Simulation summary

HSE06 run on Ga₂NiPd (P4/mmm, No. 123) finished: density of states within about 0.2 eV of the Fermi level = 0.290 states/eV per atom, mean Fermi velocity = 9.331 10⁵ m/s
LDA run on ordered NiIn₀.₂₅Al₀.₇₅ (P4/mmm, No. 123) finished: density of states within about 0.2 eV of the Fermi level = 0.404 states/eV per atom
PBEsol run on Hf2Mo (Cmcm), +2% uniaxial strain along [010], other dimensions held finished: density of states within about 0.2 eV of the Fermi level = 1.200 states/eV per atom, energy relative to the unstrained cell = 4.639 meV/atom, uniaxial stress, positive in tension = 3.743 GPa
WC run on BiIn (P4/nmm, No. 129), +1.6% biaxial strain in the (001) plane (remark: doubtful) finished: density of states within about 0.2 eV of the Fermi level = 0.328 states/eV per atom
r²SCAN run on half-Heusler PtMgSb, -0.5% biaxial strain in the (110) plane finished: density of states within about 0.2 eV of the Fermi level = 0.388 states/eV per atom, mean Fermi velocity = 8.504 10⁵ m/s, energy relative to the unstrained cell = 0.528 meV/atom, mean in-plane stress, positive in tension = -0.832 GPa
LDA run on ZnVSc₂ (P4/mmm, No. 123), on the lattice of Sc2NbZn finished: density of states within about 0.2 eV of the Fermi level = 1.314 states/eV per atom
HSE06 run on ScZrCu4Ga2 (P-6m2) finished: density of states within about 0.2 eV of the Fermi level = 0.296 states/eV per atom
PBEsol run on PtGe (P3m1, No. 156) finished: density of states within about 0.2 eV of the Fermi level = 0.533 states/eV per atom
LDA run on Cu₂Ni (P-3m1, No. 164), +2.25% uniaxial strain along [11-20] finished: density of states within about 0.2 eV of the Fermi level = 0.567 states/eV per atom, mean Fermi velocity = 4.916 10⁵ m/s, energy relative to the unstrained cell = 3.498 meV/atom, uniaxial stress, positive in tension = 4.357 GPa
PBEsol run on GaLaY₂N (P4/mmm, No. 123) finished: density of states within about 0.2 eV of the Fermi level = 0.406 states/eV per atom, shear modulus (Hill average) = 57.00 GPa, Young's modulus (Hill average) = 140.1 GPa, elastic constant C11 = 178.6 GPa, elastic constant C12 = 51.58 GPa, elastic constant C13 = 33.18 GPa
r²SCAN run on RhIn2 (Fm-3m) finished: density of states within about 0.2 eV of the Fermi level = 0.492 states/eV per atom, mean Fermi velocity = 8.926 10⁵ m/s
r²SCAN run on CoNiCuAl3 (P3m1), +1.6% biaxial strain in the (11-20) plane, other dimensions held finished: density of states within about 0.2 eV of the Fermi level = 0.401 states/eV per atom, Drude plasma energy (mean over directions) = 4.833 eV, resistivity times mean free path, ρλ (mean over directions) = 12.69 10⁻¹⁶ Ω m², energy relative to the unstrained cell = 7.418 meV/atom, mean in-plane stress, positive in tension = 5.924 GPa
r²SCAN run on ordered Hg₀.₅Zn₀.₅GeTe₂ (C2/m, No. 12) finished: density of states within about 0.2 eV of the Fermi level = 0.368 states/eV per atom
TM run on Ti2IrCu5 (C222) finished: density of states within about 0.2 eV of the Fermi level = 0.553 states/eV per atom
HSE12s+SOC run on AlRu (I4₁/amd, No. 141), on the lattice of RuPt finished: density of states within about 0.2 eV of the Fermi level = 0.835 states/eV per atom, mean Fermi velocity = 3.300 10⁵ m/s
PBEsol run on Ir₃CoW₂ (R-3m, No. 166), on the lattice of Nb2CoIr3 finished: density of states within about 0.2 eV of the Fermi level = 1.298 states/eV per atom, spin polarisation near the Fermi level = -18.57 %, largest spin moment on one atom = 1.004 μB
PBEsol run on AlAuIrZr (F-43m, No. 216) finished: density of states within about 0.2 eV of the Fermi level = 0.588 states/eV per atom, mean Fermi velocity = 4.702 10⁵ m/s
PBEsol run on CuZn5 (R32) finished: density of states within about 0.2 eV of the Fermi level = 0.162 states/eV per atom
r²SCAN run on Ru₅Cr (Cmmm, No. 65) finished: density of states within about 0.2 eV of the Fermi level = 1.172 states/eV per atom, shear modulus (Hill average) = 166.9 GPa, Young's modulus (Hill average) = 426.9 GPa, Poisson's ratio (Hill average) = 0.279, longitudinal speed of sound in a polycrystal = 6.837 km/s, transverse speed of sound in a polycrystal = 3.788 km/s
LAK run on HfAl2 (Cmmm) finished: density of states within about 0.2 eV of the Fermi level = 0.282 states/eV per atom
HSE12s run on SrCa3Ge4 (Cm), -2% uniaxial strain along [100] finished: density of states within about 0.2 eV of the Fermi level = 0.341 states/eV per atom, energy relative to the unstrained cell = 2.371 meV/atom, uniaxial stress, positive in tension = -1.546 GPa
r2SCAN+D3(BJ)+SOC run on ordered W₀.₄Mo₀.₆ (I4/mmm, No. 139) finished: density of states within about 0.2 eV of the Fermi level = 0.477 states/eV per atom
r²SCAN run on InAgNi₄ (Cmmm, No. 65) finished: density of states within about 0.2 eV of the Fermi level = 1.233 states/eV per atom, shear modulus (Hill average) = 52.96 GPa, Young's modulus (Hill average) = 143.5 GPa, Poisson's ratio (Hill average) = 0.354, longitudinal speed of sound in a polycrystal = 4.911 km/s, transverse speed of sound in a polycrystal = 2.332 km/s
r2SCAN+SOC run on SnZr₂ (P6₃/mmc, No. 194) (remark: doubtful) finished: density of states within about 0.2 eV of the Fermi level = 0.297 states/eV per atom